formula	space group	functional	calculated band gap including spin-orbit coupling [eV]
tetragonal Ag2InSbSe4	#119	hybrid DFT (HSE06)	0.00